Simulation summary

compound, case, theory, remark, ΔE_ads relative to the clean surface (positive = weaker adsorption) [eV]
(CH3)3CNH2 adsorbed on Mo(110) precovered with 2.9 (CH3)3CN per nm², 1.75 nm² cell, r²SCAN+rVV10//rev-vdW-DF2, the same calculation in rev-vdW-DF2 missed its lab check on clean surfaces; the clean surface's cell may differ in width, 0.93
Ru(CH3)Cp(CO)2 adsorbed on Ru(0001) precovered with 7.5 NH per nm², supercell area of 1.59 nm², rev-vdW-DF2, this method missed its lab check on clean surfaces; it may split as it lands; the layer has a lower arrangement that the search missed, 0.65